formula & symmetry & case & method & remark & result \\
\hline
Ga8Te5S3 & P3m1 & substitutional nitrogen on the sulfur site (site 2 of 3), substitution level 1/9 & LDA & doubtful: it includes the strain energy of another functional's geometry & energy of substitution 2.33 eV \\
15R-silicon carbide & - & substitutional lithium on the silicon site (site 3 of 5), substitution level 1/35 & PBEsol & - & energy of substitution 5.79 eV \\
Sn3TeSe8 & R-3m & 2D form, 1-layer slab & LDA & - & computed energy band gap 0.34 eV \\
Sn2HgBi2 & P4/mbm & - & r2SCAN & - & atomic volume 30.7 Å3/atom \\